MgCu₂Se₂, (112̄0) slab, about 8 Å thick (on the ordered crystal's own axes) by HSE06 => ionization potential (IP) 5.38 eV
La₃ScO in Pm3̄m, No. 221 by r²SCAN-L => N(E) within ~0.4 eV of EF 1.042 states/eV per atom
In₄N₂PAs in P3m1, No. 156 by OFR2 => N(E) within ~0.4 eV of EF 0.097 states/eV per atom
La₂BiO₂ in I4/mmm, No. 139, cadmium on the bismuth site, 1 in 5 by r2SCAN => lattice constant a 4.113 Å, unit cell dimension c 13.85 Å, mean dopant-site bond length (CN = 20) 3.879 Å, lattice volume change on a per-atom basis -0.937 %
ZrCuSn in P-6m2, (11-20) surface, 4.4 Å film by HSE06 => WF 4.46 eV
Cu3Au-type PtCu₃, sodium on the platinum site, 1 in 8 by r2SCAN => lattice constant a 3.697 Å, mean dopant-site bond length (CN = 12) 2.650 Å, lattice volume change on a per-atom basis 0.837 %
Ba2EuTaO6 in I4/m by r2SCAN (remark: doubtful: the run may have ended in a false, metastable or unconverged electronic or spin state) => N(E) within ~0.4 eV of EF 0.283 states/eV per atom, highest spin moment of any atom 6.038 μB
Ru8GeSi7 in P4/mmm, neutral Ru vacancy (next to 8 Si), 32-atom cell by r2SCAN => N(E) within ~0.4 eV of EF 0.238 states/eV per atom
PtNi3 in I4/mmm, (100) surface, 9.0 Å film by PBEsol => net spin moment 0.63 μ_B/atom
TaNb₂ in Cmmm, No. 65, (010) facet, 6.9 Å film by SCAN+rVV10 (remark: doubtful: it includes the strain energy of another functional's geometry) => surface energy γ 2.63 J/m^2
open-framework silicon (Si24) by M08-SO => theoretical largest energy gap near the Fermi level 3.073 eV, theoretical E_LUMO − E_HOMO 3.073 eV; vs expt.: band gap = 1.3 eV (orthorhombic o-Si24 (CAS zeolite type), quasidirect, approximate)
Ta2AgAl3 in P63/mmc, neutral Ag vacancy, 36-atom cell by HSE06 => N(E) within ~0.4 eV of EF 0.201 states/eV per atom